First-principles data

* gaseous BH3, name: borane: ωB97X-D3(BJ) Hirshfeld charge q(B) 0.18 e, Hirshfeld net atomic charge on each hydrogen -0.06 e